ordered Na0.5Li0.5Ta0.5Nb0.5O3 (R3) was studied in PBEsol, where its mean electron effective mass equals 1.12 m_e.
Sn5GeC6 (P31m) was studied in PBEsol, where its mean electron effective mass equals 0.13 m_e.
A two-dimensional crystal of platinum(IV) sulfide (PtS2) (P-3m1) (layer count 5) was studied in rev-vdW-DF2, where its mean electron effective mass equals 0.36 m_e.
Within PBE, ordered Sr1.5Ca0.5HgSn (P-4m2) (remark: doubtful: the gap is so narrow that the bands may be inverted) is found to have a mean electron effective mass of 0.13 m_e.